1. defect chalcopyrite CdIn2Se4 (space group I-4): PBE+D3(BJ) energy difference ΔE with respect to the I-42m phase -0.29 meV atom⁻¹